First-principles data

According to r²SCAN, rhombohedral silver aluminum selenide AgAlSe2(01-18) surface (R-3m, No. 166) (Se termination above AgAl) has a calculated band gap energy at the crystal face of 1.35 eV.
At the r²SCAN level, triclinic Al2Ca2MgO12Si3(1 0 0) surface (P-1, No. 2) (2 O (out of Si2O4) termination above Si2O2 (out of Si2O4) and O) shows a calculated band gap energy at the crystal face of 4.27 eV.
According to r²SCAN, trigonal CaO6TeZr(11-24) surface (P-31c, No. 163) (O termination above O and CaZrTeO2) has a calculated band gap energy at the crystal face of 3.13 eV.
According to r²SCAN, monoclinic MoNaO5Sb(1 1 0) surface (P21/c, No. 14) (Na termination above O) has a calculated band gap energy at the crystal face of 3.30 eV.
At the r²SCAN level, orthorhombic BGaO4Pb(0 0 1) surface (Pnma, No. 62) (O termination above Pb, B, 2 O, O and 2 Ga) shows a calculated band gap energy at the crystal face of 2.04 eV.
According to r²SCAN, the (010) surface of BaAs2O6 (C2/c) (ending in 2 O over As) has a calculated band gap energy at the crystal face of 3.85 eV.
At the r²SCAN level, the (010) surface of Ag3SbS4 (Pmn21) (ending in 2 S over 2 Ag) shows a calculated band gap energy at the crystal face of 0.52 eV.
At the r²SCAN+U level, monoclinic CoO8P2Sr2(1 0 0) surface (P21/c, No. 14) (a half-occupied layer of Sr2O2 termination above PO) shows a calculated band gap energy at the crystal face of 3.43 eV.
According to r²SCAN+rVV10, tetragonal magnesium tin antimonide MgSnSb2(1 1 0) surface (I-42d, No. 122) (MgSnSb2 termination above MgSnSb2) has a calculated band gap energy at the crystal face of 0.54 eV.
According to r²SCAN, rhombohedral BNaS2(11-20) surface (R-3c, No. 167) (Na2S termination above S) has a calculated band gap energy at the crystal face of 2.84 eV.
According to r²SCAN, monoclinic B3LaO6(1 1 0) surface (C2/c, No. 15) (O termination above O and B) has a calculated band gap energy at the crystal face of 4.88 eV.
According to r²SCAN, the (102) surface of LaBi2O4I (P4/mmm) (ending in O over O and LaBi2I) has a calculated band gap energy at the crystal face of 0.99 eV.
According to r²SCAN, triclinic H8K2N4Zn(1 1 0) surface (P-1, No. 2) (2 H termination above H) has a calculated band gap energy at the crystal face of 2.54 eV.
At the r²SCAN+rVV10 level, the (30-1) surface of LaY3Se6 (P21/m) (ending in Se over 2 Se) shows a calculated band gap energy at the crystal face of 0.46 eV.
At the r²SCAN+rVV10 level, orthorhombic strontium bromide SrBr2(1 0 1) surface (Pnma, No. 62) (a half-occupied layer of Br termination above Sr) shows a calculated band gap energy at the crystal face of 4.91 eV.
According to r²SCAN, delafossite AgGaO2(01-15) surface (R-3m, No. 166) (a half-occupied layer of Ag termination above O) has a calculated band gap energy at the crystal face of 1.10 eV.